Task: estimate the r2SCAN result for grain-boundary Mg in fcc Cu (Σ27 symmetric tilt, (115) plane, [1-10] axis) (area per solute atom of 1.00 nm²) (remark: not checked against measurements).
Answer: surface segregation energy from a substitutional site in bulk Cu, solute at its most stable site on either fracture surface (negative if bound) -0.83 eV